When Ga on Al's site next to Zn on Al's site in α-Al2O3 (space group R-3c) (charge +1, spin 1, about C1 symmetry, nucleus: O with 3 Al at 1.89 to 2.03 Å and 1 Zn at 2.23 Å, with the most spin) is calculated with r2SCAN on HSE06 geometries (remark: HSE06, which gave the structure, may spread the hole too far), the electric quadrupole interaction constant eQV_zz/h of O-17 is -7.78 MHz and the spin density integrated over the atom's Voronoi cell is 0.467 electrons.